Calculated properties

SevenNet-l3i5 (machine-learned potential) run on AlInGaN₃ (I4mm) (remark: without LO-TO splitting) finished: highest phonon wavenumber at q = 0 (without LO–TO splitting) = 664 cm-1
PBE+D3(BJ) run on TiMoSe₄ (P6̄m2), strained +0.75% in shear between [0001] and [112̄0] finished: mean nearest-neighbour distance = 2.539 angstrom, shortest Ti–neighbor distance in the first coordination shell = 2.535 angstrom, maximum first-shell Ti–neighbour separation r_max = 2.540 angstrom
LDA run on CaGaGeH (P3m1), under biaxial strain of +2% in the (0001) plane, other dimensions fixed (remark: without LO-TO splitting) finished: highest phonon wavenumber at q = 0 (without LO–TO splitting) = 1223 cm-1
PBE+D3 run on Mg3Cd2Zn3O8 (P3m1), +1.5% uniaxial strain along [1-100] finished: directionally averaged hole effective mass (harmonic mean) = 0.799 m_0
B3LYP run on In₅GaP₆ (P3m1) finished: calculated band gap E_g = 1.4 eV
PBEsol run on ScIn2GaN4 (P3m1) finished: lowest Γ-point phonon frequency excluding acoustic modes (imaginary reported as negative) = 64.85 cm-1
optB88-vdW run on Mn3Co2IrGe6 (Cmmm) finished: near-Fermi-level density of states (DOS, window half-width ≈ 0.4 eV) = 0.626 states/eV per atom, spin polarization near E_F = 3.59 %, maximum spin magnetic moment on a single atom = 1.904 μB
PBE run on As₂Se₃ (arsenic triselenide), isolated sheet, +2.4% in-plane uniaxial strain perpendicular to the shortest lattice vector finished: VBM depth below vacuum = 5.2 eV
optB88-vdW run on LaLuAl₂O₆ (R3), under biaxial strain of +1% in the (0001) plane, other dimensions fixed (remark: doubtful) finished: directionally averaged hole effective mass (harmonic mean) = 1.006 m_0
WC run on TiSiC₂ (P3m1) finished: calculated band gap E_g = 0.7 eV
PBEsol run on Zn2TiSnO6 (R3) (remark: doubtful) finished: c-axis lattice parameter = 13.95 angstrom
PBE run on SbFeNi₂O₆ (R3) finished: heat of formation = -1.0 eV atom⁻¹